Computed values

The (110) surface of alpha-PbO2-type SnO2 (11.0 Å thick film) was studied in r2SCAN+D3(BJ)-ATM, where its surface energy equals 1.65 J/m².